{"formula": "SrZnGa₂(001)", "sg": "Cmcm", "case": "film thickness 13.4 Å", "xc": "r²SCAN", "WF [eV]": 2.21}
{"formula": "LaYNi4Sn2", "sg": "P-6m2", "case": "(11-20) surface, 8.7 Å film", "xc": "GGA-PBEsol", "calculated VBM–CBM gap [eV]": 0.00}
{"formula": "Pd", "sg": "Fm-3m", "case": "(311) surface, 5.8 Å film", "xc": "r²SCAN", "average distance from each atom to its closest neighbor [angstrom]": 2.681, "slab thickness d between the centres of the outermost atoms [angstrom]": 4.532, "shortest interatomic distance d_min [angstrom]": 2.679}
{"formula": "Hf₃Ta₂S₅Se₅", "sg": "P3m1", "case": "S-site As (As_S) (site 1 of 5), substituted fraction x = 1/15", "xc": "r²SCAN", "remark": "doubtful: it includes the strain energy of another functional's geometry", "energy of substitution [eV]": 1.40}
{"formula": "Sr₂MgBi₂(110)", "sg": "Cmc2₁", "case": "film thickness 4.7 Å", "xc": "HISS", "calculated smallest direct gap [eV]": 1.587}
{"formula": "La₃BiSe₂", "sg": "P3̄m1", "xc": "GGA-PBEsol", "mean atomic volume [A^3/atom]": 29.8}
{"formula": "InAl₄As₄Sb", "sg": "R3m", "case": "neutral Cu interstitial defect (Cuᵢ), 40-atom supercell", "xc": "r²SCAN", "remark": "doubtful: the moment doesn't fit the electron count, so bands are partly filled on this k-mesh", "net spin magnetization integrated over the cell [μB]": 0.557, "largest local magnetic moment (spin contribution) [μB]": 0.093}
{"formula": "Nb₁₃Rh₃", "sg": "Amm2", "case": "neutral vacancy on the Nb sublattice (V_Nb) (site 5 of 7), 32-atom host supercell, Nb-rich regime", "xc": "HSE", "remark": "doubtful: it includes the strain energy of another functional's geometry", "ΔE_f [eV]": 3.59}
{"formula": "TiTa4NbC6", "sg": "P3m1", "xc": "r²SCAN+rVV10", "DOS within ~0.4 eV of E_F [states/eV per atom]": 0.309}
{"formula": "Fe₂Si", "sg": "P3̄m1", "case": "Fe-site vanadium (next to 2 Fe and 6 Si), substituted fraction x = 1/24", "xc": "GGA-PBEsol", "DOS within ~0.4 eV of E_F [states/eV per atom]": 0.722, "spin polarisation of the electronic states near the Fermi level [%]": 15.45, "net spin magnetization integrated over the cell [μB]": 24.9, "largest local magnetic moment (spin contribution) [μB]": 2.555}
{"formula": "CaMn₂Bi₂(010)", "sg": "P2₁/m", "case": "film thickness 6.1 Å", "xc": "GGA-PBEsol", "remark": "not the ground state", "WF [eV]": 3.31}
{"formula": "MgZnO₂", "sg": "I4̄2d", "case": "neutral vacancy on the O sublattice (V_O), 32-atom supercell at +0.75% (001) epitaxial strain", "xc": "DD-RSH-CAM", "calculated widest gap in the density of states around E_F [eV]": 3.624, "calculated HOMO-LUMO gap [eV]": 3.624, "measured": "Mg0.5Zn0.5O (alloy): band gap = 4.5 eV (film)"}